Computed values

At the HSE06 hybrid DFT level, Au2IBr (Cmme, orthorhombic) shows a theoretical electronic band gap of 2.22 eV.
At the r2SCAN meta-GGA level, Sn4Cu4Y3 (Immm, orthorhombic) shows a theoretical electronic band gap of 0.00 eV.
According to HSE06 hybrid DFT, La2SeS2 (Pnma, orthorhombic) has a theoretical electronic band gap of 1.49 eV.
According to HSE06 hybrid DFT, Li2Ce4N4Se3 (R3m) has a theoretical electronic band gap of 1.99 eV.
At the HSE06 hybrid DFT level, MgCaRb2Cl6 (P-3m1, trigonal) shows a theoretical electronic band gap of 6.31 eV.
At the HSE06 hybrid DFT level, ScBiBa2O6 (Fm-3m, cubic) shows a theoretical electronic band gap of 3.45 eV.
In the lab, ZnSe (P63mc) shows a band gap of 2.8 eV (wurtzite, 300 K, direct). At the HSE06 hybrid DFT level, 2H-zinc selenide shows a theoretical electronic band gap of 2.52 eV.
According to HSE06 hybrid DFT, cristobalite-type boron phosphate has a theoretical electronic band gap of 9.52 eV.
At the HSE06 hybrid DFT level, lithium disilicate (Ccc2, orthorhombic) shows a theoretical electronic band gap of 7.17 eV.
At the optB86b-vdW level, GaTlF6 (R-3, rhombohedral) shows a theoretical electronic band gap of 2.77 eV.
According to HSE06 hybrid DFT, Sr2YSbO6 (C2/m) has a theoretical electronic band gap of 5.69 eV.
At the r2SCAN meta-GGA level, Ni2Ga (P2/m) shows a theoretical electronic band gap of 0.00 eV.
At the HSE06 hybrid DFT level, CsBCl4 (Pnma) shows a theoretical electronic band gap of 7.25 eV.
According to r2SCAN+rVV10, uranyl fluoride (R-3m, rhombohedral) has a theoretical electronic band gap of 2.72 eV.
According to HSE06+D3, Bi2LiKO6 (P-31m, trigonal) has a theoretical electronic band gap of 3.25 eV.
At the r2SCAN meta-GGA level, bismuth arsenate (I41/amd, tetragonal) shows a theoretical electronic band gap of 4.05 eV.
According to evGW0, Ca3SbN (Pm-3m, cubic) has a theoretical electronic band gap of 1.57 eV.
At the r2SCAN meta-GGA level, PrGaGe (I41md) (remark: 4f levels left out) shows a theoretical electronic band gap of 0.00 eV.
According to HSE06 hybrid DFT, Tl3ICl2 (P4/mmm, tetragonal) has a theoretical electronic band gap of 2.48 eV.
According to HSE06 hybrid DFT, ScNiAs (F-43m) has a theoretical electronic band gap of 0.71 eV.
At the r2SCAN meta-GGA level, ThK2O3 (C2/m, monoclinic) shows a theoretical electronic band gap of 4.39 eV.
According to HSE06 hybrid DFT, Ga3Cu4TlCl16 (C222, orthorhombic) has a theoretical electronic band gap of 1.74 eV.
At the r2SCAN meta-GGA level, GaCuCl4 (P-42c, tetragonal) shows a theoretical electronic band gap of 2.32 eV.
According to r2SCAN meta-GGA, Pd13Tl3 (P4/mmm) has a theoretical electronic band gap of 0.00 eV.